Compound; Symmetry; System; Functional; Remark; Result
monoclinic HfO2; P21/c; interstitial Ti, charge +1, spin 1/2, about Ci symmetry, nucleus: O with 1 Ti at 2.02 Å and 3 Hf at 2.15 to 2.17 Å, 2.02 Å from the atom with the most spin, mean of 2 alike; DD-PBE0 on HSE06 geometries; -; "isotropic ¹⁷O hyperfine constant A_iso 1.13 MHz; oxygen-17 anisotropic hyperfine constant b, defined by A∥ = a + 2b -3.92 MHz; ¹⁷O NQCC 1.17 MHz; spin-up minus spin-down electron count in the atom's Voronoi cell 0.036 electrons"
alpha-quartz silica; -; native Si interstitial, charge +1, spin 1/2, about C1 symmetry, nucleus: O with 2 Si at 1.60 to 1.64 Å, 2.78 Å from the atom with the most spin; DD-PBE0 on HSE06 geometries; the state is in doubt; "isotropic ¹⁷O hyperfine constant A_iso -36.2 MHz; oxygen-17 anisotropic hyperfine constant b, defined by A∥ = a + 2b -7.43 MHz; ¹⁷O NQCC -5.45 MHz; spin-up minus spin-down electron count in the atom's Voronoi cell 0.066 electrons"
α-Al2O3; R-3c; In on Al's site, charge -1, spin 1/2, about C3 symmetry, nucleus: O with 4 Al at 1.85 to 1.99 Å, 3.15 Å from the atom with the most spin, mean of 3 alike; PBEsol on HSE06 geometries; this charge is never the stable one; "isotropic ¹⁷O hyperfine constant A_iso -11.7 MHz; oxygen-17 anisotropic hyperfine constant b, defined by A∥ = a + 2b -0.43 MHz; ¹⁷O NQCC 2.19 MHz; spin-up minus spin-down electron count in the atom's Voronoi cell 0.006 electrons"
monoclinic ordered Hf₀.₅Zr₀.₅O₂; #7; Fe substituting for Hf, polar orthorhombic phase, Hf and Zr in alternate (001) planes, charge +2, spin 2, about C1 symmetry, nucleus: O with 1 Fe at 1.87 Å, 1 Hf at 2.14 Å and 2 Zr at 2.16 to 2.35 Å, 1.87 Å from the atom with the most spin; PBEsol on HSE06 geometries; "a lower, rearranged state exists; the ground state is unsure"; "isotropic ¹⁷O hyperfine constant A_iso -0.48 MHz; oxygen-17 anisotropic hyperfine constant b, defined by A∥ = a + 2b 1.85 MHz; ¹⁷O NQCC -3.94 MHz; spin-up minus spin-down electron count in the atom's Voronoi cell 0.009 electrons"
ZnO (zinc oxide); -; vanadium substituting for Zn, charge +2, spin 1/2, about Cs symmetry, nucleus: O with 1 V at 1.80 Å and 3 Zn at 2.10 to 2.17 Å, 1.8 Å from the atom with the most spin; DD-PBE0 on HSE06 geometries; -; "isotropic ¹⁷O hyperfine constant A_iso 3.38 MHz; oxygen-17 anisotropic hyperfine constant b, defined by A∥ = a + 2b -5.25 MHz; ¹⁷O NQCC 0.83 MHz; spin-up minus spin-down electron count in the atom's Voronoi cell 0.003 electrons"
monoclinic zirconia; -; N interstitial defect, charge +2, spin 1/2, about C1 symmetry, nucleus: O with 3 Zr at 2.04 to 2.15 Å, 2.56 Å from the atom with the most spin; DFT-HSE06; -; "isotropic ¹⁷O hyperfine constant A_iso -3.73 MHz; oxygen-17 anisotropic hyperfine constant b, defined by A∥ = a + 2b -1.78 MHz; ¹⁷O NQCC -0.79 MHz; nuclear quadrupole coupling asymmetry η 0.44; spin-up minus spin-down electron count in the atom's Voronoi cell 0.009 electrons; spin-up minus spin-down p occupation in the atom's PAW sphere 0.007 electrons"
rutile titanium dioxide; -; Cu substituting for Ti, charge -2, spin 1/2, about C2h symmetry, nucleus: O with 2 Ti at 1.82 to 1.91 Å and 1 Cu at 2.10 Å, 2.1 Å from the atom with the most spin, mean of 2 alike; DFT-HSE06; -; "isotropic ¹⁷O hyperfine constant A_iso -17.1 MHz; oxygen-17 anisotropic hyperfine constant b, defined by A∥ = a + 2b -6.36 MHz; ¹⁷O NQCC -1.61 MHz; nuclear quadrupole coupling asymmetry η 0.84; spin-up minus spin-down electron count in the atom's Voronoi cell 0.033 electrons; PAW-sphere s spin population of the atom 0.002 electrons"
monoclinic InGaZnO₄ (IGZO); #10; Pt substituting for Ga, Ga and Zn ordered in rows, charge 0, spin 1/2, about Cs symmetry, nucleus: O with 1 Ga at 1.83 Å, 1 Zn at 2.01 Å and 1 Pt at 2.02 Å, 2.02 Å from the atom with the most spin, mean of 2 alike; DD-PBE0 on HSE06 geometries; -; "isotropic ¹⁷O hyperfine constant A_iso -4.35 MHz; oxygen-17 anisotropic hyperfine constant b, defined by A∥ = a + 2b -7.92 MHz; ¹⁷O NQCC 5.99 MHz; spin-up minus spin-down electron count in the atom's Voronoi cell 0.045 electrons"